Calculated properties

Within DFT-r2SCAN, F on O's site in amorphous InGaZnO4 (at an O site originally bonded to Ga at 1.85 Å, Ga at 1.86 Å, Zn at 2.11 Å) (remark: a learned potential made the glass; not checked against measurements; one site in one model) is found to have a reaction energy of filling the O vacancy (negative if favourable) (from ½F2, charge 0 when empty and +1 when filled, Fermi level at the conduction band minimum) of -4.74 eV and a reaction energy of filling the O vacancy (negative if favourable) (from ½F2, charge +2 when empty and +1 when filled, Fermi level at the conduction band minimum) of -4.54 eV.